Computed values

DFT-PBEsol gives intermetallic Fe3Li in Pm-3m a net magnetic moment μ of 1.4 Bohr magnetons per atom.
DFT-PBEsol gives intermetallic Fe6PtCo in P4/mmm a net magnetic moment μ of 2.3 Bohr magnetons per atom.
DFT-PBE gives Ta3Fe3S8 in R-3m (on the lattice of Ru3Fe3S8) (remark: doubtful) a net magnetic moment μ of 0.2 Bohr magnetons per atom.
DFT-HSE06 gives VCuI2F in C2/m a net magnetic moment μ of 0.0 Bohr magnetons per atom.
DFT-r2SCAN predicts that Rb2AgCrF6 (rubidium silver chromium fluoride) in Fm-3m has a net magnetic moment μ of 0.3 Bohr magnetons per atom.
DFT-PBE predicts that intermetallic Fe2Pt3Ni3 in P-4m2 has a net magnetic moment μ of 1.2 Bohr magnetons per atom.
DFT-PBEsol predicts that TaRuC2 (tantalum ruthenium carbide) in P4/mmm has a net magnetic moment μ of 0.1 Bohr magnetons per atom.
vdW-DF2 predicts that intermetallic PdNi in P-3m1 has a net magnetic moment μ of 0.5 Bohr magnetons per atom.